Calculated properties

reaction Rh(CH2CHCHCH2)(Cp)* → Rh(cyclo[CCHCHCHCH])(CH2CHCHCH2)* + H* on Rh(111) precovered with 7.6 CO per nm², simulation cell of 1.57 nm² in the surface plane; harmonic transition-state theory on optB88-vdW//rev-vdW-DF2 (remark: the same calculation in rev-vdW-DF2 missed its lab check on clean surfaces' barriers; the barrier may be too low, as DFT didn't follow the whole path; may be too fast, as any rise to the separated fragments isn't counted); base-10 logarithm of the reaction probability per incident gas molecule at 300 °C, if not blocked by the layer: 0.0
GaN (wurtzite), Be content 4.17% and Si content 4.17% of cation sites, unstressed, one Ga44Be2Si2N48 SQS, uniform polarity inversion across the flat-layer hexagonal state; LDA (remark: the same calculation in r2SCAN+rVV10 missed its lab check; real films switch at far lower fields); Ec (intrinsic, max. path slope, forward): 39.3 MV/cm; intrinsic coercive field from the maximum slope of the switching path, backward: 39.4 MV/cm
a free-standing (101) film of 6 cation layers cut from tetragonal (P42/nmc) HfO2, indexed on a 3.6 × 3.6 × 5.2 Å cell, with 2 H2O taken up on each face, doped with 2 N for O and 1 O vacancy per 45 Å² cell, dopants in the outermost cation layer at the face with the lower vacuum level before doping; LDA on r2SCAN+rVV10 geometries (remark: the same calculation in r2SCAN+rVV10 missed its lab check; the doped film is only metastable); energy of segregation from the center of the slab (negative if exothermic): -0.820 eV per N
aqueous conversion of [AgBr(H2O)3] (tetrahedral, singlet) to [AgBr(H2O)] (linear, singlet), equation balanced using liquid H2O; ωB97M-V/SMD//B3LYP-D4 with 12 explicit outer waters and a learned potential's vibrations (remark: not checked against measurements; unsure by about 10 kJ/mol); standard Gibbs free energy change at 25 °C: 10.0 kJ/mol
2L MoSSe (SeMoS–SMoSe, AbA BcB stacking), with -4% biaxial strain applied, stacking notation starts at the bottom, capitals mark anions; optB86b-vdW (remark: not checked against measurements); electrostatic potential step Δφ across the slab (vacuum above minus below): -59.7 mV; interlayer shear mode of rigid layers: 19.0 1/cm; LB mode frequency (rigid-layer approximation): 31.7 1/cm; splitting between the two highest valence bands at K: 60 meV; change in average atomic-site electrostatic potential from the bottom layer to the top layer: -57.3 mV
H_i defect in amorphous In-Sn oxide, cation ratio In:Sn = 5:1, charge state q = -1, hydroxyl with r(O–In) = 2.12, 2.14 Å and r(H···O) = 1.63 Å to the next O; r²SCAN (remark: a learned potential made the glass; this method's wavenumbers just missed their lab check); harmonic wavenumber of the O–H stretching mode: 2829 1/cm; O-H bond length: 1.011 Å; Bader charge of H: 0.61 e
SiO2 (amorphous, 4.1 surface OH per nm²), Br atom (in Br2Ti; bonded to Ti; one of 2 alike) of the adsorbed product of the step O-H* + O-TiBr3* → (O)2TiBr2* + HBr (earlier: TiBr4 binds at O-H and loses Br as HBr), 0.69 nm⁻² coverage; r2SCAN+rVV10 (remark: one small patch, and a learned potential made the glass; the surface is metastable, as it has a lower form; the product may have lower forms); interatomic distance between bonded Br and Ti atoms: 2.34 Å; z coordinate relative to the highest non-hydrogen atom of the slab without adsorbate: 2.5 Å
(CH3)3CNH2 adsorbed on Cl-precovered Ir(111) with 6.8 Cl atoms per nm², simulation cell of 1.03 nm² in the surface plane; rev-vdW-DF2; minimum adsorbate–surface N–Ir distance: 2.15 Å; longest C-C bond length in the adsorbate: 1.54 Å; carbon–nitrogen bond length in the adsorbate: 1.51 Å
bare Cu(110) surface, ordered monolayer of the carboxylic acid C9H18O2 (R-COOH → RCOO* + ½ H2, R = octyl), 3.72 molecules/nm², 1 per cell; optB88-vdW on rev-vdW-DF2 geometries (remark: not checked against measurements; a thicker slab binds a little more weakly); ΔE_rxn per molecule (vs uncoated surface + gas, negative if favourable): -2.08 eV
hexagonal La2O3 (P-3m1), F on O's site next to Zr on La's site, in its lowest form at each charge; HSE (remark: the supercell may bias an open shell's anisotropy; not checked against measurements); strain derivative of the defect formation energy, dE_f/dε, for biaxial tension in the (001) plane, q = +1, EF at the VBM: 39 meV/%; dE_f/dε for uniaxial stress ∥ [100] (ε > 0 in tension, q = +1, EF = E_VBM, min. over orientations): -37 meV/%; max ∂E_form/∂ε for [100] uniaxial stress, tension positive, maximum taken over orientations, charge state q = +1, εF = VBM: 39 meV/%
4H-carborundum (P6_3mc), complex formed by the fluorine interstitial and a vanadium atom occupying a silicon lattice site, 4H polytype, charge -1, spin 1/2, on the hexagonal site of Si, about Cs symmetry, nucleus: C with 3 Si at 1.83 to 1.90 Å and 1 V at 2.03 Å, 2.03 Å from the atom with the most spin, mean of 3 alike; DD-PBE0 on HSE06 geometries (remark: a mean over unlike nuclei or directions); isotropic HFCC for ¹³C: -16.7 MHz; ¹³C anisotropic hyperfine parameter b (A∥ = a + 2b): -1.20 MHz; integrated spin magnetization in the atom's Voronoi volume: -0.022 electrons
TeO2 (amorphous), reaction Te-O + HF → Te-F + H-O of one molecule with one Te-O bond, attack on Te bonded to 4 O, cleaving one typical 2.13 Å bond to O that bridges 2 Te at 132°; r2SCAN+rVV10 (remark: a learned potential made the glass; other bonds change too; the molecule splits at another bond first; the attacked bond doesn't fully break); change in zero-point energy on reaction (from the free molecule and the empty glass): 0.09 eV
simulation model 2 of a non-crystalline SiO2 layer over non-crystalline InGaZnO4, In atom (bonded to 5 O at 2.05 to 2.21 Å; 1.8 Å from the defect's centre; 1.4 Å into the amorphous InGaZnO4 from the interface) at a Ga vacancy with added H (charge -2; 1.1 Å into the amorphous InGaZnO4 from the interface) in a stack; r2SCAN ΔSCF on HSE06 geometries (remark: atoms' shifts narrowly missed their lab check; one small model of the interface; includes a wider rearrangement of the stack; atoms move off their sites); In 3d CLS vs. mean BE inside defect-free a-InGaZnO4: -0.39 eV
the second transition state in the aqueous cleavage of the Si-O bond of Si(OH)3-OSi(OSiH3)3 (a cluster model of SiO2) by HF2⁻, 3 further explicit waters, etchant at 1 mol/L, associative path; at this point: H transfer; B3LYP-D4/C-PCM; silicon–oxygen separation along the bond to the leaving group: 1.913 Å; imaginary frequency magnitude: 120 1/cm
HfSe2 monolayer on a polar CuBiP2Se6 monolayer, √3×√3 supercell stacked on 1×1 with a 30° rotation, lattice mismatch taken up by the polar layer, whose dipole points away from the HfSe2 on its side without Cu; r2SCAN+rVV10 (remark: not checked against measurements); interlayer binding energy Eb: 16.71 meV Å⁻²; van der Waals gap (distance between facing atomic planes): 3.210 Å; vacuum-to-vacuum electrostatic potential step (top minus bottom): -0.368 V; transferred electron density Δn from the polar layer to HfSe2: 1.72 ×10¹² cm⁻²
amorphous InZnO_x (In/Zn = 1/3), O atom (neighbours Zn at 1.91 Å (which has 4 O), Zn at 1.96 Å (4 O), In at 2.07 Å (4 O); 4.51 Å from the defect) at an O vacancy holding one H (charge 0; as H on metal; the missing O was bonded to 2 In and 2 Zn; nearest metals In at 2.0 Å, Zn at 2.1 Å, Zn at 2.3 Å, In at 2.6 Å and Zn at 2.7 Å); r²SCAN (remark: not checked against measurements; a learned potential made the glass; it may ionize in a larger cell; this form is never the stable one in HSE06); ¹⁷O isotropic hfcc: -50.3 MHz; ¹⁷O HFC tensor principal value of least magnitude: -39.1 MHz; intermediate-magnitude principal component of the oxygen-17 hyperfine interaction: -39.4 MHz; largest-magnitude principal value of the ¹⁷O hyperfine tensor: -72.5 MHz
7 at.% F-doped silica glass (SiOF) modeled as Si36F8O68, reaction Si-O + HBr → Si-Br + H-O of one molecule with one Si-O bond, at one 1.62 Å bond picked for a low transition state, with the attacked Si bonded to 1 F and 3 O, and the leaving O to 2 Si at an angle of 133° to the bond, with the molecule beside it, before it reacts; r2SCAN+rVV10 (remark: the glass is a bond-switching model); Bader effective charge of the Si being attacked: 3.27 e; QTAIM charge of the leaving O atom: -1.62 e; Bader charge of the bromine from the molecule: -0.13 e; net Bader charge on the transferring H: 0.17 e
lanthanum-doped ZrO2 in the polar Pca2_1 phase, La on 6.25% of cation sites with compensating V_O on 1.56% of O sites, Zr30La2O63 SQS (one configuration), (001) film strained biaxially by 0%, collective polarization reversal, anions crossing the cation planes, Pbcm-mediated; LDA (remark: the same calculation in r2SCAN+rVV10 missed its lab check; real films switch at far lower fields); Ec (intrinsic, max. path slope, forward): 15.3 MV/cm; intrinsic coercive field from the maximum slope of the switching path, backward: 14.8 MV/cm
protonolysis reaction Pt(CH3)F(CO)2(g) + HF(g) → PtF2(CO)2(g) + CH4(g); CCSD(T)//ωB97X-D3(BJ) (remark: the same calculation in ωB97M-V missed its lab check on transition metals' reaction enthalpies); reaction enthalpy ΔHr (298 K): 10.4 kJ/mol
periclase (magnesium monoxide), vacancy-lithium pair (Va(Mg)–Li(Mg)), charge -1, spin 1, about C2v symmetry, nucleus: O with 6 Mg at 2.09 to 2.15 Å, 2.89 Å from the atom with the most spin, mean of 2 alike; HSE; p-orbital spin population in the atom's PAW sphere: 0.034 electrons
originally adsorbate-free amorphous Al2O3 following oxygen-to-bromine exchange (2.7 O removed per nm², 2 Br added per O removed), reaction O(surface) + 2 HBr(g) → 2 Br(surface) + H2O(g), lateral cell area of 1.11 nm²; HSE06//r2SCAN+rVV10 (remark: not checked against measurements; a rebuilt layer, which a real surface needn't reach; one patch of a glass that a learned potential made); ΔEr averaged over coverage from 0 to this value: -1.20 eV; interval-averaged reaction energy (coverage from 0.9/nm² to the current coverage): -0.86 eV
Si(100)-(2×1):F with F–Si–Si–F dimers, N atom (in C6H18N3Ti; bonded to 2 C and Ti; one of 3 alike) of reacted Ti(NMe2)4 (split into C6H18FN3Ti (with F from the slab, with no bond to the surface) and C2H6N (on Si)), 0.85 nm⁻² coverage; HSE06 ΔSCF on r2SCAN+rVV10 geometries (remark: its lab check passed, but had no case like this; other products may be lower); N 1s BE (vs. E_vac of the adsorbate-free surface, one-point calibration to experiment): 403.76 eV
CH2CH* dissociating to CH2* + CH* on Al/Cu-terminated η2 CuAl(001) in the b < c < a axis convention; RPBE//rev-vdW-DF2 (remark: not checked against measurements); ΔE of reaction with adsorbates at infinite separation: 0.04 eV
Sb-doped anatase TiO2 (I41/amd) with 1.56% of the Ti sites substituted (4.6×10²⁰ cm⁻³), neutral dopants on a regular lattice, r2SCAN cell of the dopant-free crystal, SOC off; r²SCAN (remark: the same calculation in HSE06 missed its lab check); calculated bandgap shift upon doping, measured between the host-like band edges: 0.055 eV
2H-WS2 (P63/mmc) with Mn on 4.17% of the W sites (7.7×10²⁰ cm⁻³), bulk layered crystal, periodic array of neutral dopants, at the undoped r2SCAN+rVV10 lattice, site symmetry mm2, no spin-orbit coupling; LAK on r2SCAN+rVV10 geometries (remark: not checked against measurements; another form is close in energy, and other methods may prefer it); host-core-aligned shift of the conduction band minimum (CBM) with doping: 0.040 eV; remaining spectral weight at the bottom of the conduction band: 84 %; atom-projected weight of Mn at the conduction band edge EC: 4.2 %; CBM exchange splitting ΔEex (minority − majority): -0.077 eV
monolayer of MgCl2 stacked on an identically oriented HfS2 monolayer in the AbC BcA arrangement, stacking listed bottom to top, anions in uppercase, layers strained to a common in-plane lattice constant; HSE06-D3(BJ) on r2SCAN+rVV10 geometries (remark: not checked against measurements); electrostatic potential step Δφ across the slab (vacuum above minus below): 41.4 mV
Ge(100)-(2×1), with one OH and one H on each dimer, and every OH on the same side of the row, surface O atom (bonded to H and Ge, and to Zr of the adsorbate; 0.1 Å above the adsorbate-free surface's top heavy atom) beside reacted ZrCl4 (split into Cl3HOZr (with OH from the slab, on O) and Cl (on Ge)), coverage 0.78 per nm²; r2SCAN on r2SCAN+rVV10 geometries (remark: other products may be lower); ground-state Bader charge of O: -1.30 e; Q_Bader of O (final state, incl. core-hole charge): -0.91 e
CdTe (F-43m), in shear on (110) along [001], other stresses relaxed; r²SCAN; d_min(Cd–Te) at peak stress (neighbor pairs of the unstrained lattice): 2.84 Å; maximum Cd–Te bond length at peak stress (bonds as defined in the unstrained crystal): 2.92 Å
FeF3(01-12) at its fivefold site, reaction Fe(CH3)* + F* + CH4(g) → Fe(CH3)2* + HF(g) at a top Fe atom (originally bonded to 5 F), lateral cell area of 1.33 nm²; RPBE//r2SCAN+rVV10 (remark: not checked against measurements; a state may be metastable; its electronic state is in doubt); ligand uptake energy (negative = exothermic): 2.13 eV
AlF2(H2O)–OAl(OH)2(H2O) + H2O (aqueous Al–O cleavage, Al2O3 cluster model), hydrolytic cleavage in neat water with 3 additional explicit waters; ωB97M-V/SMD//B3LYP-D4 (remark: this method missed its lab check; includes the metal's uptake of water; the metal may hold too few waters; forms with a further bridge, which can be much lower, were left out); electronic energy of the product complex relative to the isolated reactants: -89.3 kJ/mol
second transition state in the aqueous cleavage of the B-O bond of B(OH)2-OSi(OH)3 (a cluster model of borosilicate glass) by water, 2 further explicit waters, in pure water, associative path; at this point: 3 H transfers; ωB97M-V/SMD//B3LYP-D4; bond order (Wiberg) of the B–O linkage to the departing fragment: 0.57; q_IAO(central B): 0.89 e; IAO charge q(O) of the leaving atom: -0.84 e
luzonite Ga3AlAs4 (P-43m), Rh on Ga's site, an ordered alloy; DD-RSH-CAM (remark: less sure for a partly filled d or f shell); (+1/0) level relative to the valence band maximum: 0.38 eV; (+1/0) level's depth below the conduction band minimum: 1.51 eV; (0/−1) level relative to the valence band maximum: 0.69 eV; (0/−1) level's depth below the conduction band minimum: 1.20 eV